tetragonal ZrO2 (zirconia) (space group P4_2/nmc), Sr_Zr by DD-RSH-CAM -> distance from the Sr atom to its nearest neighbour, O (charge 0) 2.35 Å, displacement of the Sr atom from the lattice site (charge 0) 0.07 Å, distance from the Sr atom to its nearest neighbour, O (charge -2) 2.37 Å, displacement of the Sr atom from the lattice site (charge -2) 0.00 Å
alpha-tin monoxide, Sr_Sn by HSE -> distance from the Sr atom to its nearest neighbour, O (charge 0) 2.41 Å, displacement of the Sr atom from the lattice site (charge 0) 0.11 Å
rhombohedral barium titanate, Sr_Ti by r²SCAN -> distance from the Sr atom to its nearest neighbour, O (charge -1) 2.28 Å, displacement of the Sr atom from the lattice site (charge -1) 0.08 Å, distance from the Sr atom to its nearest neighbour, O (charge -2) 2.27 Å, displacement of the Sr atom from the lattice site (charge -2) 0.10 Å